Calculated properties

r²SCAN gives monoclinic CuRh2Ir2 [Cm, no. 8] a mean interatomic distance between iridium and its 12 nearest neighbouring atoms of 2.674 Å and a mean interatomic distance between rhodium and its 12 nearest neighbouring atoms of 2.677 Å.